Calculated properties

* pristine Pt(111), one impact of a neutral 6.8 eV Xe atom, incident at 45° from the normal, on a line that passes 1.30 Å from Pt at the top and 0.93 Å from Pt at the top, slab at 0 K: r2SCAN molecular dynamics (remark: one trajectory, not a mean) maximum depth d_max of Xe below the topmost host atom (negative above it) -1.81 Å, smallest projectile–Pt internuclear distance during the collision 2.20 Å, largest kinetic energy acquired by a recoiling Pt atom of the target 1.48 eV